Task: estimate the rev-vdW-DF2 result for Zr(NMe2)4 adsorbed on bare Pd(111) (coverage 0.95 per nm², intact).
Answer: shortest interfacial Zr-Pd bond, adsorbate Zr to substrate Pd 2.79 angstrom